| crystal | space group | theory | result |
|---|---|---|---|
| PdSrTe | F4̄3m | PET-OMat-S (machine-learned potential) | formation energy -1.04 eV per atom |
| Sc2CuSn | P4/mmm | HSE06 | density of states within about 0.2 eV of the Fermi level 0.454 states/eV per atom; mean Fermi velocity 4.460 10⁵ m/s |